Simulation summary

pair of neutral As and Kr atoms in vacuum, lowest electronic state found, classical scattering by the repulsive part of the potential, by centre-of-mass energy by scalar-relativistic MP2 (remark: not checked against measurements) → momentum-transfer cross section (at 100 eV) 4.44 Å², momentum-transfer cross section (at 300 eV) 2.66 Å², momentum-transfer cross section (at 1000 eV) 1.43 Å²
pair of neutral Mg and Tl atoms in vacuum, lowest electronic state found, classical scattering by the repulsive part of the potential, by centre-of-mass energy by scalar-relativistic CCSD(T) (remark: not checked against measurements) → momentum-transfer cross section (at 100 eV) 4.08 Å², momentum-transfer cross section (at 300 eV) 2.49 Å², momentum-transfer cross section (at 1000 eV) 1.27 Å²
pair of neutral Nb and Ta atoms in vacuum, lowest electronic state found, classical scattering by the repulsive part of the potential, by centre-of-mass energy by scalar-relativistic MP2 (remark: not checked against measurements; far from CCSD(T), as second order isn't enough) → momentum-transfer cross section (at 100 eV) 4.60 Å², momentum-transfer cross section (at 300 eV) 3.15 Å², momentum-transfer cross section (at 1000 eV) 1.87 Å², momentum-transfer cross section (at 3000 eV) 1.05 Å²
pair of neutral Be and Ag atoms in vacuum, lowest electronic state found, classical scattering by the repulsive part of the potential, by centre-of-mass energy by scalar-relativistic r2SCAN (remark: not checked against measurements) → momentum-transfer cross section (at 100 eV) 2.27 Å², momentum-transfer cross section (at 300 eV) 1.26 Å², momentum-transfer cross section (at 1000 eV) 0.555 Å², momentum-transfer cross section (at 3000 eV) 0.233 Å²
pair of neutral Be and N atoms in vacuum, lowest electronic state found, classical scattering by the repulsive part of the potential, by centre-of-mass energy by scalar-relativistic PBE0 (remark: not checked against measurements) → momentum-transfer cross section (at 100 eV) 0.987 Å², momentum-transfer cross section (at 300 eV) 0.417 Å², momentum-transfer cross section (at 1000 eV) 0.145 Å², momentum-transfer cross section (at 3000 eV) 0.0431 Å²
pair of neutral As and Tc atoms in vacuum, lowest electronic state found, classical scattering by the repulsive part of the potential, by centre-of-mass energy by scalar-relativistic Hartree-Fock (remark: not checked against measurements) → momentum-transfer cross section (at 100 eV) 4.57 Å², momentum-transfer cross section (at 300 eV) 2.84 Å², momentum-transfer cross section (at 1000 eV) 1.51 Å², momentum-transfer cross section (at 3000 eV) 0.811 Å²
an isolated pair of neutral Ca and Pb atoms, lowest electronic state found, classical scattering by the repulsive part of the potential, by centre-of-mass energy by scalar-relativistic ωB97M-V (remark: not checked against measurements) → momentum-transfer cross section (at 100 eV) 5.06 Å², momentum-transfer cross section (at 300 eV) 3.04 Å², momentum-transfer cross section (at 1000 eV) 1.62 Å², momentum-transfer cross section (at 3000 eV) 0.841 Å²
pair of neutral Na and Hf atoms in vacuum, lowest electronic state found, classical scattering by the repulsive part of the potential, by centre-of-mass energy by scalar-relativistic LDA (remark: not checked against measurements) → momentum-transfer cross section (at 100 eV) 3.53 Å², momentum-transfer cross section (at 300 eV) 2.05 Å², momentum-transfer cross section (at 1000 eV) 1.07 Å², momentum-transfer cross section (at 3000 eV) 0.534 Å²